Calculated properties

Calculations on Mo2IrCo5 (Amm2) with r2SCAN yield a R(589 nm) of 67.80 % and an index of refraction n for 193 nm light of 0.958.
Calculations on L12 TiAl3 (Pm-3m) (+0.75% biaxial strain in the (001) plane) with PBEsol yield a R(589 nm) of 51.34 %, an index of refraction n for 589 nm light of 3.224, an optical extinction coefficient at a wavelength of 589 nm of 2.943, an index of refraction n for 193 nm light of 0.680 and an optical extinction coefficient at a wavelength of 193 nm of 3.029.
With PBEsol, we obtain for YCoIn5 (P4/mmm) (uniaxial [001] strain of +2.4%) a R(589 nm) of 65.33 %, an index of refraction n for 589 nm light of 3.777, an optical extinction coefficient at a wavelength of 589 nm of 4.556, an index of refraction n for 193 nm light of 0.748 and an optical extinction coefficient at a wavelength of 193 nm of 2.272.
With PBEsol, we obtain for CrRhNi2 (F222) (remark: doubtful: it relaxed to a cell whose proportions differ from the given one's by over 8%) a R(589 nm) of 74.96 %, an index of refraction n for 589 nm light of 3.591, an optical extinction coefficient at a wavelength of 589 nm of 6.024, an index of refraction n for 193 nm light of 0.882 and an optical extinction coefficient at a wavelength of 193 nm of 2.046.
With r²SCAN+rVV10, we obtain for MoSiO2 (P3m1) a R(589 nm) of 77.30 %, an index of refraction n for 589 nm light of 1.108, an optical extinction coefficient at a wavelength of 589 nm of 3.884, an index of refraction n for 193 nm light of 1.933 and an optical extinction coefficient at a wavelength of 193 nm of 1.336.
Calculations on CaIrIn2 (Cmcm) (cell parameters taken from SrIrIn2) with r2SCAN yield a R(589 nm) of 50.80 %, an index of refraction n for 589 nm light of 2.509, an optical extinction coefficient at a wavelength of 589 nm of 2.844, an index of refraction n for 193 nm light of 1.268 and an optical extinction coefficient at a wavelength of 193 nm of 1.889.
Calculations on copper monosulfide (R3m) with r2SCAN yield a R(589 nm) of 85.89 %, an index of refraction n for 589 nm light of 0.189, an optical extinction coefficient at a wavelength of 589 nm of 1.984, an index of refraction n for 193 nm light of 2.515 and an optical extinction coefficient at a wavelength of 193 nm of 1.455.
Calculations on VMo3 (Fm-3m) (at 7.5 GPa) with PBEsol yield a R(589 nm) of 57.58 % and an index of refraction n for 193 nm light of 0.830.